Cu2Al3 (P-3m1, #164), interstitial O atom by DFT (PBEsol) (remark: not checked against measurements) -> formation energy relative to that of O's most stable site (extreme Cu-rich limit, where a native defect costs no energy) 0.78 eV, formation energy relative to that of O's most stable site (extreme Al-rich limit, where a native defect costs no energy) 1.18 eV, formation energy relative to that of O's most stable site (chemical potentials midway between their two extremes) 0.98 eV